Computed values

Calculations on tin diffusion by exchange with a vacancy in Mo2C (space group Pbcn, orthorhombic) (on the Mo site, paired with a V_Mo, axes a < c < b) with RPBE on r2SCAN geometries (remark: the same calculation in r2SCAN missed its lab check) yield an activation energy of diffusion at a fixed vacancy concentration of 2.38 eV.
Calculations on a gallium–tantalum defect pair (GaSn–TaSn) in rutile SnO2 (charge +1, spin 1/2, about Cs symmetry, nucleus: Ta with 6 O at 1.90 to 2.06 Å, part of the defect, 4.83 Å from the atom with the most spin) with HSE06 hybrid DFT (remark: transition-metal guests' couplings missed their lab check; the PAW potential made test molecules' isotropic parts too large; the isotropic part lacks core polarization; in a test radical the isotropic part was over 25% off the all-electron value) yield an isotropic ¹⁸¹Ta hyperfine coupling a of -0.34 MHz.
Calculations on an O atom (bonded to 1 In, 1 Ga and 1 Zn; 3.82 Å from the defect) at interstitial H (charge +1; as a hydroxyl; nearest metals Zn at 2.3 Å, In at 2.4 Å, Ga at 2.6 Å, In at 2.6 Å and Ga at 2.8 Å) in amorphous In-Ga-Zn oxide (In:Ga:Zn = 1:2:1) with r2SCAN meta-GGA (remark: not checked against measurements; a learned potential made the glass; without the cell's charged background, about 0.2 eV higher per unit of positive charge; with the core hole its sign may differ) yield an initial-state O 1s binding-energy shift (relative to its element's mean in the defect-free film) of -0.04 eV and an initial-state O 1s binding-energy shift (relative to the same atom without the defect) of -0.03 eV.
With r2SCAN+rVV10, we obtain for one Cr atom adsorbed on clean p(2×2)-reconstructed Si(100) with asymmetric dimers (remark: the adatom is metastable, as it's lower once it enters or rearranges the surface) a distance to the nearest Si atom (at its lowest site) of 2.50 Å, a height above the clean surface's outermost atom (at its lowest site) of 0.89 Å, a Bader charge (at its lowest site) of 0.69 e and a magnitude of its Hirshfeld spin moment (at its lowest site) of 4.09 μB.
With r2SCAN meta-GGA, we obtain for the 13 non-hydroxyl O atoms (those within 4 Å of the defect) at interstitial H (charge +1; as a hydroxyl; nearest metals In at 2.7 Å, In at 2.7 Å, In at 2.8 Å, In at 2.9 Å and In at 3.0 Å) in amorphous oxide of In and Ga in the atomic ratio 3:1 (remark: not checked against measurements; a learned potential made the glass; includes a lasting rearrangement of the glass; without the cell's charged background, about 0.2 eV higher per unit of positive charge) a mean initial-state O 1s binding-energy shift (relative to the same atoms without the defect) of -0.01 eV.
Calculations on the reaction O-H* + (O)2SiH(NMe2)* → (O)3SiH* + HNMe2 (later ligand exchange; following O-H* + SiH(NMe2)3 → O-SiH(NMe2)2* + HNMe2 and then O-H* + O-SiH(NMe2)2* → (O)2SiH(NMe2)* + HNMe2; the grafted Si is bonded to two O of the surface) on hydroxylated α-Al2O3(0001), with 15.3 bridging OH per nm² (1.37 nm² cell) with r2SCAN+rVV10 (remark: not checked against measurements; the by-product is still bonded) yield a reaction energy (to the adsorbed products, before desorption) of -0.08 eV and a desorption energy of the gaseous product of 0.60 eV.
Calculations on the reaction Hf* + 4 F* + 3 Zn(C2H5)2(g) → Hf vacancy + HfF(C2H5)3(g) + 3 ZnF(C2H5)(g) at a top Hf atom (originally bonded to 6 F) on HfF4(-111) (1.78 nm² cell) with RPBE//r2SCAN+rVV10 (remark: r2SCAN+rVV10 missed its lab check on which materials etch) yield an overall reaction energy per atom removed of 4.79 eV.
Calculations on the band of the Hf-N stretch of N bonded to two C and Hf (mixed with the torsion of CH3 bonded to C; one mode per cell) at the reacting site after the step O-H* + Hf(NEt2)4 → O-Hf(NEt2)3* + HNEt2 on α-cristobalite SiO2(101) surface with 4.9 single silanol groups per nm² (simulation cell of 1.6 nm²) with DFT (PBEsol) (remark: not checked against measurements; the product may have lower forms; less sure, as it couples to atoms that were held) yield an infrared intensity (per cell, field normal to the surface) of 1.3 km/mol.
Calculations on the gas-phase ligand exchange SnH2(CH3)2 + AlH3 → SnH3(CH3) + AlH2(CH3) with transition-state theory with Eckart tunneling on CCSD(T)//ωB97X-D3(BJ) (remark: not checked against measurements; its basis overbinds saddles with such heavy atoms, so the barrier is probably too low) yield a log10 of the rate constant in cm³ molecule⁻¹ s⁻¹ (100 °C, high-pressure limit) of -19.3, a log10 of the rate constant in cm³ molecule⁻¹ s⁻¹ (200 °C, high-pressure limit) of -18.1, a log10 of the rate constant in cm³ molecule⁻¹ s⁻¹ (300 °C, high-pressure limit) of -17.3 and a log10 of the rate constant in cm³ molecule⁻¹ s⁻¹ (400 °C, high-pressure limit) of -16.7.
Calculations on Be diffusion along the coincident-site Rh(111)/SiO2(0001) heterointerface (O-terminated α-quartz SiO2) (periodic interface cell with 13:4 surface cells, 13.9° between the lattices, SiO2 strain -1.5% × -1.5%) with DFT (PBEsol) (remark: the same calculation in r2SCAN missed its lab check; an idealized interface) yield a migration barrier of the Be interstitial or interstitialcy (along [-101]) of 1.39 eV and a migration barrier of the Be interstitial or interstitialcy (along [1-21]) of 1.39 eV.
With PBE0-D3(BJ)/SMD//B3LYP-D4, we obtain for the aqueous cleavage of the Nb-N bond of NbO(OH)2-NHNbO(OH)2 (a cluster model of the oxidised surface of a nitride of Nb) by H2O2 (keeping its O-O bond) (3 further explicit waters, etchant at 1 mol/L, a path on which the metal first binds the new group) (remark: this method missed its lab check; the change with temperature is unreliable; the metal has fewer neighbors than in many solids, so may react far more easily than its film; the metal may hold too few waters; ωB97M-V's barriers on metals are below measured ones; forms with a further bridge, which can be much lower, were left out) a log10 of the Eyring rate per bond in s⁻¹ (80 °C, 1 mol/L of etchant) of 11.8.
Calculations on nucleophilic cleavage of the Si–Br bond in Si(SiH3)3–Br (a cluster model for Si following a halogen etch) by the F⁻ anion in aqueous media (associative attack at 1 molar etchant, with 2 more water molecules included explicitly) with ωB97M-V/SMD//B3LYP-D4 (remark: this method missed its lab check; no saddle was found, so a constrained structure stands in for it; in ωB97M-V/SMD it lies below a neighboring minimum, so is no barrier from that side) yield a Gibbs energy of the first transition state relative to the separated reactants (Si-F forms, 25 °C) of 23.5 kJ/mol.